DFT results

Formula	Space group	Case	Functional	Result
Pb6SeTe5	C2/m	-1.2% biaxial strain in the (100) plane	DFT-PBE	maximum distance from Te to its first-shell neighbors 3.280 Å
HgCd2MgTe4	Cm, No. 8	+1.2% uniaxial deformation along [001]	DFT-PBEsol	maximum distance from Te to its first-shell neighbors 2.828 Å; average lateral strain -0.401 %